DFT results

We ran r2SCAN+rVV10 on Rb₂KPaSe₄ (rubidium potassium protactinium selenide) in P2/m and found that its formation energy from the elements is -1.57 eV/atom.

When As2 Ca1 Cr1 O7 in P2₁/c is calculated with r2SCAN+U, the per-atom electron population of the occupied O(2p) states is 4.9 and the mean energy of the filled oxygen 2p states measured from the valence band edge is -4.87 eV.

We ran DFT-r2SCAN on NdRh4B4 in P42/nmc and found that its shortest B–B bond length is 1.81 Å, its nearest-neighbour Rh–B distance is 2.21 Å and its nearest-neighbour Nd–Rh distance is 2.99 Å.

We ran r2SCAN+U on Ni1 O6 Si2 Sr1 in C2/c and found that its modulus of rigidity is 70.0 GPa, its modulus of elasticity in tension is 178 GPa, its Poisson ratio is 0.27, its crystal density is 4.32 g/cc, its B is 127 GPa and its universal anisotropy is 0.26.